Calculated properties

With RPBE//rev-vdW-DF2, we obtain for MoCl₄(a) + BH₂(a) → MoCl₃(a) + BH₂Cl(a) on a Mo(321) surface (remark: the barrier may be too low, as DFT didn't follow the whole path; a much lower path may exist; only an estimate, as no saddle converged; a reactant or product has no intact minimum) an activation barrier from the separately adsorbed reactants of 1.80 eV.
Calculations on the reaction cyclo[C(C(CH3)2)CHCHC(CH3)CHCH]* + O* → cyclo[C(C(CH2)(CH3))CHCHC(CH3)CHCH]* + OH* on Ru(0001) with RPBE//rev-vdW-DF2 yield an activation barrier from the separately adsorbed reactants of 1.60 eV.
With RPBE//rev-vdW-DF2, we obtain for the reaction Rh(Cp)* + O* → Rh(cyclo[CCHCHCHCH])* + OH* on Rh(111) an activation barrier from the separately adsorbed reactants of 1.87 eV.
With RPBE//rev-vdW-DF2, we obtain for the reaction Ir(MeCp)(cod)* + H* → Ir(cod)* + MeCpH* on Ir(211) (MeCpH: 1-methylcyclopentadiene, cod: 1,5-cyclooctadiene) (remark: a much lower path may exist) an activation barrier from the separately adsorbed reactants of 1.55 eV.